## SrSnTi$_{2}$O$_{6}$ (Fm$\bar{3}$m, no. 225)
DFT-PBE results
Hill shear modulus: 96.63 GPa
aggregate Young's modulus Y (VRH): 244.4 GPa
elastic stiffness constant C$_{11}$: 299.7 GPa
elastic stiffness constant C$_{12}$: 109.9 GPa
elastic stiffness constant C$_{44}$: 97.78 GPa

## Sn$_{4}$S$_{5}$Se$_{3}$ (Cm, no. 8)
MACE-MPA-0 (machine-learned potential) results
Hill shear modulus: 21.56 GPa
aggregate Young's modulus Y (VRH): 53.53 GPa

## CaFe$_{2}$Se$_{4}$ (Fd$\bar{3}$m, no. 227)
MACE-MPA-0 (machine-learned potential) results
remark: not the ground state
Hill shear modulus: 13.76 GPa
aggregate Young's modulus Y (VRH): 38.04 GPa
elastic stiffness constant C$_{11}$: 60.93 GPa
elastic stiffness constant C$_{12}$: 50.42 GPa
elastic stiffness constant C$_{44}$: 25.61 GPa

## GeV$_{4}$C$_{4}$Sn (P3m1, no. 156)
MACE-MPA-0 (machine-learned potential) results
Hill shear modulus: 30.72 GPa
aggregate Young's modulus Y (VRH): 85.56 GPa
elastic stiffness constant C$_{11}$: 200.2 GPa
elastic stiffness constant C$_{12}$: 152.8 GPa
elastic stiffness constant C$_{13}$: 87.15 GPa
elastic stiffness constant C$_{33}$: 169.2 GPa